At the HSE06 level, the (0001) facet of Al2Ti6O (P-3m1) (9.3 Å film) shows an electron work function of 4.53 eV.